DFT results

Ge(100)-(2×1), with one H on each dimer atom, ordered monolayer of the alkene C6H12 (Ge-H* + R-CH=CH2 → Ge-CH2CH2R*, R = butyl), 3.13 molecules per nm², 1 per cell by rev-vdW-DF2 (remark: this kind of calculation missed its lab check) => monolayer thickness (from the uncoated surface's top atom to the molecules', not counting H) 5.3 Å
gaseous RhCp(CO), name: carbonyl(cyclopentadienyl)rhodium by binary-encounter-Bethe (BEB) theory on Hartree-Fock orbitals with an ωB97M-V threshold (remark: not checked against measurements; Hartree-Fock's electronic state may differ from DFT's; a ground state's spin is unsure) => electron-impact ionization rate coefficient (Maxwellian electrons, kT = 2 eV) 1.1e-15 m³/s, electron-impact ionization rate coefficient (Maxwellian electrons, kT = 3 eV) 5.9e-15 m³/s, electron-impact ionization rate coefficient (Maxwellian electrons, kT = 5 eV) 3e-14 m³/s, electron-impact ionization rate coefficient (Maxwellian electrons, kT = 10 eV) 1.3e-13 m³/s
reaction Ti(N(CH3)2)2Cl* + Al(CH3)2Cl2* → Ti(N(CH3)2)2(CH3)Cl* + Al(CH3)Cl2* on Al-terminated Al3Ti(110) by harmonic transition-state theory on rev-vdW-DF2 (remark: this method missed its lab check on barriers; only an estimate, as no saddle converged) => log10 of the forward rate constant in s⁻¹ (200 °C, per site at unit coverages) -3.4, log10 of the forward rate constant in s⁻¹ (300 °C, per site at unit coverages) -0.9, log10 of the forward rate constant in s⁻¹ (400 °C, per site at unit coverages) 0.9, log10 of the backward rate constant in s⁻¹ (300 °C, per site at unit coverages) -0.4
β-Si₃N₄(0001) slab terminated by 6.0 NH₂ and 6.0 NH per square nanometer of surface, surface Si atom (bonded to 3 N, and to O of the adsorbate; 1.4 Å below the adsorbate-free surface's top heavy atom) beside reacted MeCHO (turned into C2H6NO (with NH2 from the slab, on Si)), adsorption density 0.67 nm⁻² by r2SCAN ΔSCF on r2SCAN+rVV10 geometries (remark: its lab check passed, but had no case like this; other products may be lower) => core-level Si 2p3/2 binding energy (from the vacuum level of the adsorbate-free surface, calibrated to one measured line) 104.99 eV, core-level Si 2p3/2 binding-energy shift (relative to the substrate's own line) 0.32 eV, initial-state part of the Si 2p3/2 shift (relative to the substrate's own line) 0.10 eV, final-state (screening) part of the Si 2p3/2 shift (relative to the substrate's own line) 0.22 eV
amorphous In-Ga-Zn-O (In:Ga:Zn = 3:2:1), O atom (bonded to 3 In and 1 Ga at 1.88 to 2.27 Å), quenched sample no. 1, free of defects by r2SCAN with semicore states (remark: such values missed their lab check; a learned potential made the glass; the sign means little, as η is near 1) => quadrupole coupling C_Q of ¹⁷O 1.78 MHz
free pair of neutral lithium and chlorine atoms, lowest state identified, spin-unrestricted SCF by scalar-relativistic LDA (remark: unlike r2SCAN's) => net number of unpaired spins (0.1 Å apart) 0.00
alpha-Al2O3 in R-3c, P on O's site, charge -1, atom: P with 4 Al at 2.09 to 2.16 Å, part of the defect by PBEsol ΔSCF on r2SCAN geometries (remark: such values missed their lab check, which had only other elements) => core-level P 2p binding-energy shift (relative to P on Al's site at charge +2) -10.49 eV
clean Ru(0001), Ru atom (in C8H8O2Ru; bonded to 6 C, and to 2 Ru of the surface) of reacted tricarbonyl(1,3-cyclohexadiene)ruthenium (split into C8H8O2Ru (on Ru) and CO (on Ru)), adsorption density 0.99 nm⁻² by PBEsol ΔSCF on r2SCAN+rVV10 geometries (remark: its lab check passed, but had no case like this; other products may be lower; less sure for a transition metal in a compound) => core-level Ru 3d5/2 binding energy (from the Fermi level, calibrated to one measured line) 280.06 eV, core-level Ru 3d5/2 binding-energy shift (relative to the substrate's own line) 0.07 eV